DFT results

Si(111), with one OH on each top Si atom, recoil ejection of H from the surface, kick along the outward normal to the H atom, which has 1 H-O bond to the surface and lies 0.01 Å below the highest atom, 1.15 nm² cell at 0 K
functional: r²SCAN+rVV10 on r²SCAN geometries
remark: the same calculation in r2SCAN missed its lab check on differences between elements' cohesive energies
unrelaxed binding energy of H (cost of removal as a neutral atom, all atoms fixed): 4.54 eV

(101) face of low-cristobalite SiO2 carrying 4.9 F atoms per nm², recoil ejection of F from the surface, outermost F coordinated to 1 Si of the surface, kicked straight out along the normal, lateral cell area 1.63 nm², 0 K
functional: DFT (r2SCAN)
remark: not checked against measurements
unrelaxed binding energy of F (cost of removal as a neutral atom, all atoms fixed): 7.06 eV

Si0.5Ge0.5(100)-(2×1), with one H on each dimer atom, then modified (H replaced by F: 0.8 per nm²), recoil ejection of F from the surface, F bonded to 1 surface Si atom and 0.06 Å lower than the highest atom, initial velocity along the outward normal, 1.22 nm² supercell, T = 0 K
functional: HSE06 on r²SCAN geometries
remark: not checked against measurements
unrelaxed binding energy of F (cost of removal as a neutral atom, all atoms fixed): 5.72 eV

clean Cu(110) surface after addition of 1.4 Cl/nm², recoil ejection of CuCl from the surface, kick along the outward normal to the group CuCl as a whole with ligands that it shared with its neighbours, which has 7 Cu-Cu and 1 Cl-Cu bonds to the surface and whose Cu lies 1.83 Å below the highest atom, 0.72 nm² cell at 0 K
functional: RPBE on r²SCAN geometries
remark: the same calculation in r2SCAN missed its lab check on differences between elements' cohesive energies
neutral CuCl removal energy at frozen geometry: 2.99 eV

restructured a-Si3N4 with NH2 and NH, recoil ejection of NH from the surface, entire NH fragment knocked perpendicularly away from the surface, initially held by 2 N–Si bonds with its N atom 2.12 Å lower than the highest atom, lateral cell area 1.16 nm², 0 K
functional: HSE06 on r²SCAN geometries
remark: not checked against measurements; a learned potential made the glass
neutral NH removal energy at frozen geometry: 7.33 eV

initially bare TiN(100), then modified (added O: 1.4 per nm²), recoil ejection of TiO from the surface, kick along the outward normal to the group TiO as a whole, which has 5 Ti-N bonds to the surface and whose Ti lies 1.66 Å below the highest atom, 0.71 nm² cell at 0 K
functional: PBEsol on r²SCAN geometries
remark: not checked against measurements
neutral TiO removal energy at frozen geometry: 8.21 eV